crystal, space group, functional, result
orthorhombic Ca1 Cu4 La2 Si4, "Immm, orthorhombic", r2SCAN meta-GGA, field gradient Vzz (Ca) 0.68 ×10²¹ V/m²; field gradient's asymmetry (Ca) 0.05; quadrupole coupling size (Ca) 0.675 MHz; highest NQR line (Ca) 0.145 MHz; field gradient Vzz (La) -5.26 ×10²¹ V/m²; field gradient's asymmetry (La) 0.03
monoclinic Ga2 Ge1 Se6, "C2/c, monoclinic", r²SCAN+rVV10, field gradient Vzz (Ga) -6.93 ×10²¹ V/m²; field gradient's asymmetry (Ga) 0.76; quadrupole coupling size (Ga) 28.6 MHz; highest NQR line (Ga) 15.6 MHz; field gradient Vzz (Ge) -6.54 ×10²¹ V/m²; field gradient's asymmetry (Ge) 0.47
monoclinic C12H15Cl3NO5P, "P2_1, monoclinic", r²SCAN+rVV10, field gradient Vzz (P) -5.33 ×10²¹ V/m²; field gradient's asymmetry (P) 0.74; field gradient Vzz (N) -8.91 ×10²¹ V/m²; field gradient's asymmetry (N) 0.11; quadrupole coupling size (N) 4.40 MHz; highest NQR line (N) 3.43 MHz
tetragonal Al1 Mn1 Zn2, "P4/mmm, tetragonal", r2SCAN meta-GGA, field gradient Vzz (Mn) 0.57 ×10²¹ V/m²; field gradient's asymmetry (Mn) 0.00; quadrupole coupling size (Mn) 4.55 MHz; highest NQR line (Mn) 1.37 MHz; field gradient Vzz (Zn) 2.65 ×10²¹ V/m²; field gradient's asymmetry (Zn) 0.35
rhombohedral In1 Pd8 Y3, "R3m, rhombohedral", r2SCAN meta-GGA, field gradient Vzz (In) -0.92 ×10²¹ V/m²; field gradient's asymmetry (In) 0.00; quadrupole coupling size (In) 17.1 MHz; highest NQR line (In) 2.85 MHz
MgHgSe2, P3m1, r²SCAN+rVV10, field gradient Vzz (Mg) 0.28 ×10²¹ V/m²; field gradient's asymmetry (Mg) 0.00; quadrupole coupling size (Mg) 1.36 MHz; highest NQR line (Mg) 0.409 MHz
tetragonal Ag4 La5 Zn1, "P4/mmm, tetragonal", r2SCAN meta-GGA, field gradient Vzz (Zn) 0.94 ×10²¹ V/m²; field gradient's asymmetry (Zn) 0.00; quadrupole coupling size (Zn) 2.77 MHz; highest NQR line (Zn) 0.830 MHz
hexagonal K2 O3 Rh1, "P6_3/mcm, hexagonal", r2SCAN meta-GGA, field gradient Vzz (O) -6.93 ×10²¹ V/m²; field gradient's asymmetry (O) 0.53; quadrupole coupling size (O) 4.29 MHz; highest NQR line (O) 1.23 MHz
cubic Bi1 Cs3 Se3, "P2_13, cubic", r²SCAN+rVV10, field gradient Vzz (Bi) -32.6 ×10²¹ V/m²; field gradient's asymmetry (Bi) 0.00; quadrupole coupling size (Bi) 332 MHz; highest NQR line (Bi) 55.4 MHz; field gradient Vzz (Se) 32.9 ×10²¹ V/m²; field gradient's asymmetry (Se) 0.13
schafarzikite-type MnSb2O4, -, r²SCAN+U, field gradient Vzz (Mn) 3.47 ×10²¹ V/m²; field gradient's asymmetry (Mn) 0.50; quadrupole coupling size (Mn) 27.7 MHz; highest NQR line (Mn) 7.96 MHz; field gradient Vzz (Sb) -38.1 ×10²¹ V/m²; field gradient's asymmetry (Sb) 0.09
orthorhombic Ir4 Ni1 Ru1, "Pmmm, orthorhombic", r2SCAN meta-GGA, field gradient Vzz (Ni) -2.92 ×10²¹ V/m²; field gradient's asymmetry (Ni) 0.32; quadrupole coupling size (Ni) 11.4 MHz; highest NQR line (Ni) 5.81 MHz; field gradient Vzz (Ru) 2.34 ×10²¹ V/m²; field gradient's asymmetry (Ru) 0.35
monoclinic Br6 Cd1 K1 V1, "C2/c, monoclinic", r²SCAN+U+rVV10, field gradient Vzz (V) 6.75 ×10²¹ V/m²; field gradient's asymmetry (V) 0.63; quadrupole coupling size (V) 8.49 MHz; highest NQR line (V) 1.74 MHz
tetragonal Ba2 F2 O1 Se2 V2, "I4/mmm, tetragonal", r2SCAN meta-GGA, field gradient Vzz (Ba) -2.14 ×10²¹ V/m²; field gradient's asymmetry (Ba) 0.00; quadrupole coupling size (Ba) 12.2 MHz; highest NQR line (Ba) 6.12 MHz; field gradient Vzz (V) -7.28 ×10²¹ V/m²; field gradient's asymmetry (V) 0.20
KCuMgCl5, C2/c, r²SCAN+U+rVV10, field gradient Vzz (K) 1.71 ×10²¹ V/m²; field gradient's asymmetry (K) 0.24; quadrupole coupling size (K) 2.49 MHz; highest NQR line (K) 1.26 MHz; field gradient Vzz (Cu) -18.2 ×10²¹ V/m²; field gradient's asymmetry (Cu) 0.02
monoclinic Al3 Ca3 Zn1, "C2/m, monoclinic", r2SCAN meta-GGA, field gradient Vzz (Zn) 3.79 ×10²¹ V/m²; field gradient's asymmetry (Zn) 0.18; quadrupole coupling size (Zn) 11.2 MHz; highest NQR line (Zn) 3.33 MHz
orthorhombic Ag1 Mg3 Pt1, "Cmcm, orthorhombic", r2SCAN meta-GGA, field gradient Vzz (Ag) -1.17 ×10²¹ V/m²; field gradient's asymmetry (Ag) 0.28